crystal  symmetry  case  method  remark  result
Cu2Ag  Cmcm, No. 63  on the lattice of Cu2In  r²SCAN+SOC  -  N(E) within ~0.2 eV of EF 0.309 states/eV per atom
In2GaTe2Se  P-3m1, No. 164  -  optPBE-vdW  doubtful  N(E) within ~0.2 eV of EF 0.459 states/eV per atom
Ti3RePd2  P4/mmm, No. 123  -  hybrid DFT (HSE06)  -  N(E) within ~0.2 eV of EF 0.507 states/eV per atom; Hill shear modulus 48.85 GPa; Hill Young's modulus EH 134.6 GPa; elastic tensor component C11 275.4 GPa; elastic tensor component C12 138.0 GPa; elastic tensor component C13 150.5 GPa
MoAlN2  I41/amd  -  SG4  -  N(E) within ~0.2 eV of EF 0.334 states/eV per atom